First-principles data

According to r2SCAN meta-GGA, Co2Pd4Si3 (space group Amm2) (spins alternating (010) planes) has a mean density of states in a window of roughly ±0.2 eV centred on E_F of 0.597 states/eV per atom and a max. atomic spin moment m_s of 0.866 μ_B.

At the WC level, FeB-type GeZr shows a mean density of states in a window of roughly ±0.2 eV centred on E_F of 0.229 states/eV per atom.

At the DFT (PBE) level, cubic CNb shows a mean density of states in a window of roughly ±0.2 eV centred on E_F of 0.371 states/eV per atom, an average electron speed at the Fermi level of 8.023 10⁵ m/s, a Voigt–Reuss–Hill shear modulus of 207.3 GPa, a modulus of elasticity (Hill average) of 505.9 GPa, an elastic tensor component C11 of 660.3 GPa and an elastic tensor component C12 of 121.9 GPa. In the lab, it shows a shear modulus of 188 GPa (B1, 300 K), a Young's modulus of 580 GPa, a C11 of 620 GPa (rock salt, single crystal) and a C12 of 200 GPa (rock salt, single crystal).

According to DFT (PBEsol), Sn2NO (space group R-3m) has a mean density of states in a window of roughly ±0.2 eV centred on E_F of 0.448 states/eV per atom and an average electron speed at the Fermi level of 6.528 10⁵ m/s.

According to DFT (PBEsol), θ-CuGa2 (space group P4/mmm) (on the lattice of Al2Cu) has a mean density of states in a window of roughly ±0.2 eV centred on E_F of 0.326 states/eV per atom, a Voigt–Reuss–Hill shear modulus of 32.68 GPa, a modulus of elasticity (Hill average) of 87.36 GPa, an elastic tensor component C11 of 158.3 GPa, an elastic tensor component C12 of 23.22 GPa and an elastic tensor component C13 of 80.64 GPa.

According to DFT (PBEsol), Ge2HfTi (space group Cmmm) (+1.5% uniaxial strain along [010]) has a mean density of states in a window of roughly ±0.2 eV centred on E_F of 0.514 states/eV per atom.

According to AM05, SrBaRu2O6 (space group Fm-3m) has a mean density of states in a window of roughly ±0.2 eV centred on E_F of 0.678 states/eV per atom and a near-E_F spin polarization of 9.94 %.

According to DFT (PBEsol), FeNiPt2 (space group P2/m) has a mean density of states in a window of roughly ±0.2 eV centred on E_F of 0.954 states/eV per atom, an average electron speed at the Fermi level of 3.438 10⁵ m/s, a near-E_F spin polarization of -60.20 %, a max. atomic spin moment m_s of 2.980 μ_B, a directionally averaged bare plasma frequency of 6.231 eV and an orientation-averaged ρλ product of 7.262 10⁻¹⁶ Ω m².

According to DFT (PBE), PtAg3 (space group Pm-3m) (+0.75% biaxial strain in the (001) plane) has a mean density of states in a window of roughly ±0.2 eV centred on E_F of 0.327 states/eV per atom and an average electron speed at the Fermi level of 8.698 10⁵ m/s.

At the vdW-DF-cx level, TaMoS4 (space group P-6m2) (+2.4% biaxial strain in the (0001) plane) shows a mean density of states in a window of roughly ±0.2 eV centred on E_F of 0.406 states/eV per atom.

At the AM05 level, As2MoRbRu (space group I-4m2) (+2.4% uniaxial strain along [110], other dimensions held) shows a mean density of states in a window of roughly ±0.2 eV centred on E_F of 0.644 states/eV per atom.

At the DFT (PBEsol) level, NbSi4W (space group Amm2) shows a mean density of states in a window of roughly ±0.2 eV centred on E_F of 0.594 states/eV per atom.

At the DFT-LDA level, GaLi2Pt (space group F-43m) shows a mean density of states in a window of roughly ±0.2 eV centred on E_F of 0.327 states/eV per atom and an average electron speed at the Fermi level of 8.918 10⁵ m/s.

According to MS2, AuIn2 (space group Fm-3m) has a mean density of states in a window of roughly ±0.2 eV centred on E_F of 0.323 states/eV per atom and an average electron speed at the Fermi level of 12.03 10⁵ m/s.

At the r2SCAN meta-GGA level, Al2Nb (space group I4/mmm) (on the lattice of MoAl2) shows a mean density of states in a window of roughly ±0.2 eV centred on E_F of 1.000 states/eV per atom and an average electron speed at the Fermi level of 3.455 10⁵ m/s.

At the DFT (PBE) level, kappa-AlCFe3 (space group Pm-3m) (+0.75% uniaxial strain along [001]) shows a mean density of states in a window of roughly ±0.2 eV centred on E_F of 0.976 states/eV per atom, a near-E_F spin polarization of -51.31 % and a max. atomic spin moment m_s of 1.038 μ_B.

According to DFT (PBEsol), FeS (space group P63/mmc) has a mean density of states in a window of roughly ±0.2 eV centred on E_F of 0.988 states/eV per atom, a near-E_F spin polarization of -11.60 % and a max. atomic spin moment m_s of 0.156 μ_B. When FeS (hexagonal) is measured, the ordered moment is 4 μB (for Fe, neutron diffraction).

At the DFT (PBE) level, PtCuSn2 (space group Pnnm) (+3% biaxial strain in the (001) plane) shows a mean density of states in a window of roughly ±0.2 eV centred on E_F of 0.389 states/eV per atom and an energy relative to the unstrained structure of 12.43 meV atom⁻¹.

According to PBE+rVV10L, Se4SnTi (space group P-3m1) (+1.5% biaxial strain in the (0001) plane, other dimensions held) (remark: doubtful) has a mean density of states in a window of roughly ±0.2 eV centred on E_F of 0.211 states/eV per atom.

According to DFT-LDA, N2VW (space group P4/mmm) (at 2.5 GPa) has a mean density of states in a window of roughly ±0.2 eV centred on E_F of 0.686 states/eV per atom.

According to r2SCAN meta-GGA, GaHgSb2Zn (space group P2/m) has a mean density of states in a window of roughly ±0.2 eV centred on E_F of 0.390 states/eV per atom.

According to DFT (PBE), Pb2Pt3STe (space group R3m) (+1.5% biaxial strain in the (0001) plane) (remark: doubtful) has a mean density of states in a window of roughly ±0.2 eV centred on E_F of 0.256 states/eV per atom.

According to PBEsol+D3(BJ), ZnSn3 (space group P63/mmc) has a mean density of states in a window of roughly ±0.2 eV centred on E_F of 0.487 states/eV per atom.

At the revTPSS level, GaAlO3 (space group Pm-3m) (on the lattice of ScAlO3) shows a mean density of states in a window of roughly ±0.2 eV centred on E_F of 0.375 states/eV per atom.